Relaxed structures from a DFT study of an ordered monolayer of the alkene C13H27N (Ge-H* + R-CH=CH2 → Ge-CH2CH2R*, R = 11-aminoundecyl) on Ge(100)-(2×1), with one H on each dimer atom; 3.13 molecules per nm², 1 per cell

They can include metastable forms, forms that only their symmetry keeps from distorting, and reference structures, such as a clean host or a free molecule. Many lattices were held, and may come from another functional. Learned potentials proposed many of the starting structures, and made any amorphous part.

A slab (13 C, 14 Ge, 33 H and 1 N atoms), relaxed in rev-vdW-DF2 with the first 8 atoms held:
61
Lattice="5.6567 -5.6567 0 2.8284 2.8284 0 0 0 48" pbc="T T F"
H 4.811 -3.675 1
H 6.503 -1.982 1
H 1.98 -0.848 1.007
H 3.677 0.848 1.007
Ge 5.657 -2.828 1.937
Ge 2.828 0 1.937
Ge 4.243 -1.414 3.352
Ge 1.414 1.414 3.352
Ge 2.849 -2.848 4.793
Ge 8.464 -2.809 4.8
Ge 4.243 1.408 6.168
Ge 4.238 -4.237 6.32
Ge 2.83 -0.009 7.573
Ge 5.642 -2.813 7.814
Ge 1.497 1.362 9.129
Ge 4.158 -1.338 9.18
Ge 0.548 -0.51 10.406
Ge 5.114 0.526 10.491
H 5.734 -2.087 11.833
H 0.199 -0.124 11.869
H 4.346 -3.999 12.267
C 5.342 -0.031 12.403
C 6.119 -1.336 12.554
H 4.311 -0.131 12.791
H 2.988 -2.032 12.959
H 6.56 -3.931 13.267
H 7.941 -3 13.838
C 6.062 -1.944 13.962
C 6.883 -3.231 14.063
H 5.007 -2.148 14.23
H 1.676 -0.244 14.644
H 6.428 -1.207 14.702
H 3.062 0.708 15.186
C 6.816 -3.943 15.412
C 2.017 0.446 15.443
H 5.766 -4.2 15.652
H 2.518 -2.24 16.032
H 7.151 -3.256 16.214
H 3.904 -1.267 16.541
C 2.864 -1.536 16.815
C 1.994 -0.279 16.788
H 0.951 -0.551 17.041
H 6.236 -1.372 17.425
H 2.329 0.41 17.588
H 4.787 -3.204 17.897
C 3.759 -3.485 18.195
C 2.867 -2.244 18.171
H 4.659 0.298 18.437
H 7.133 -3.33 18.784
H 3.197 -1.531 18.952
H 5.709 -5.164 19.203
C 7.517 -2.611 19.532
C 6.633 -1.364 19.55
H 5.605 -1.638 19.856
H 4.173 -3.484 20.318
H 3.741 1.415 20.454
N 2.804 1.141 20.768
C 7.615 -3.316 20.88
H 6.609 -3.635 21.208
H 7.981 -2.589 21.638
H 2.921 0.694 21.681

A slab (13 C, 14 Ge, 33 H and 1 N atoms), relaxed in rev-vdW-DF2 with the first 8 atoms held:
61
Lattice="5.6567 -5.6567 0 2.8284 2.8284 0 0 0 48" pbc="T T F"
H 4.811 -3.675 1
H 6.503 -1.982 1
H 1.98 -0.848 1.007
H 3.677 0.848 1.007
Ge 5.657 -2.828 1.937
Ge 2.828 0 1.937
Ge 4.243 -1.414 3.352
Ge 1.414 1.414 3.352
Ge 2.85 -2.848 4.8
Ge 8.464 -2.809 4.792
Ge 1.415 -1.406 6.168
Ge 7.075 -1.421 6.318
Ge 2.829 0.009 7.574
Ge 5.673 -2.847 7.812
Ge 4.164 -1.364 9.128
Ge 1.503 1.338 9.184
Ge 5.115 0.506 10.407
Ge 0.547 -0.529 10.496
H 5.607 -3.582 11.894
H 5.47 0.121 11.872
H 6.983 -1.665 12.295
C 0.319 0.003 12.417
C 5.209 -4.345 12.593
H 1.35 0.087 12.809
H 2.666 1.997 12.956
H 4.797 -1.762 13.359
H 3.396 -2.687 13.886
C 5.258 -3.77 14.016
C 4.452 -2.475 14.134
H 6.313 -3.586 14.299
H 4.875 -4.519 14.736
H 4.038 0.189 14.762
H 2.625 -0.75 15.254
C 4.507 -1.792 15.5
C 3.669 -0.511 15.539
H 5.557 -1.557 15.763
H 3.232 2.177 16.164
H 4.146 -2.49 16.281
H 1.803 1.244 16.619
C 3.673 0.19 16.897
C 2.842 1.473 16.925
H 4.716 0.419 17.192
H 5.249 -4.335 17.549
H 3.288 -0.51 17.665
H 6.631 -2.423 17.983
C 7.668 -2.204 18.307
C 2.827 2.161 18.291
H 1.038 -0.451 18.605
H 4.394 -2.368 18.867
H 2.42 1.464 19.05
H 5.774 -0.433 19.35
C 3.988 -3.04 19.649
C 4.806 -4.333 19.667
H 5.84 -4.109 19.991
H 3.457 -0.481 20.131
H 7.224 -2.195 20.428
C 3.983 -2.286 20.983
H 2.246 -1.176 21.007
N 3.256 -1.011 20.984
H 5.028 -2.093 21.287
H 3.546 -2.919 21.774

A slab (13 C, 14 Ge, 33 H and 1 N atoms), relaxed in rev-vdW-DF2 with the first 8 atoms held:
61
Lattice="5.6567 -5.6567 0 2.8284 2.8284 0 0 0 48" pbc="T T F"
H 4.811 -3.675 1
H 6.503 -1.982 1
H 1.98 -0.848 1.007
H 3.677 0.848 1.007
Ge 5.657 -2.828 1.937
Ge 2.828 0 1.937
Ge 4.243 -1.414 3.352
Ge 1.414 1.414 3.352
Ge 5.634 -5.634 4.802
Ge 2.852 -2.851 4.789
Ge 1.421 -1.421 6.158
Ge 4.236 -4.233 6.326
Ge 2.843 -0.014 7.56
Ge 5.653 -2.821 7.827
Ge 1.502 1.324 9.123
Ge 4.162 -1.324 9.184
Ge 2.282 -2.27 10.489
Ge 0.49 -0.49 10.463
H 2.697 -2.683 11.94
H 7.244 -2.419 12.05
C 8.307 -2.656 12.231
H 5.987 -4.526 12.419
H 2.314 1.084 13.178
C 2.816 2.042 13.408
H 1.057 -1.04 13.538
H 5.858 -3.054 14.046
H 6.589 -1.451 14.132
C 7.925 -3.061 14.737
C 6.532 -2.423 14.657
H 5.805 -5.146 15.146
H 3.89 -1.954 15.269
H 2.243 1.768 15.471
H 4.731 -0.441 15.629
C 5.901 -2.219 16.034
C 4.566 -1.472 16.002
H 5.754 -3.207 16.513
H 1.911 -0.938 16.618
H 6.608 -1.671 16.687
H 2.865 0.464 17.116
C 3.884 -1.422 17.371
C 2.613 -0.577 17.396
H 3.644 -2.453 17.694
H 8.439 -2.864 18.008
H 4.592 -1.03 18.126
H 6.6 -4.311 18.491
C 1.911 -0.572 18.756
C 0.666 0.314 18.782
H 1.633 -1.608 19.029
H 6.47 -1.999 19.366
H 2.628 -0.233 19.53
H 4.617 -3.411 19.788
C 5.613 -5.304 20.136
C 7.183 -1.608 20.116
H 2.521 2.15 20.442
H 6.316 -4.928 20.905
H 2.68 -2.584 21.049
N 5.255 -0.704 21.346
C 6.475 -1.52 21.463
H 6.179 -2.532 21.794
H 4.364 -3.963 22.221
H 4.794 -0.613 22.255
